Calculated properties

orthorhombic Co₂AuZn₃ (Cmmm); r2SCAN; stiffness matrix element C44 76.0 GPa; stiffness matrix element C55 92.5 GPa; stiffness matrix element C66 68.6 GPa